| crystal | symmetry | case | theory | remark | result |
|---|---|---|---|---|---|
| Ag3BiSe4 | Pmn21 | neutral Ag vacancy (site 1 of 2), 32-atom cell | HSE12s | doubtful: the cells may differ in a second way, such as a distortion that only some of them made, so their differences needn't come from the stated change | density of states within about 0.4 eV of the Fermi level 0.433 states/eV per atom |
| PtRb$_3$H$_5$ | P4/mbm, No. 127 | neutral H vacancy (6-fold site), 36-atom cell, from the pure elements | DFT-r2SCAN | - | formation energy 1.08 eV |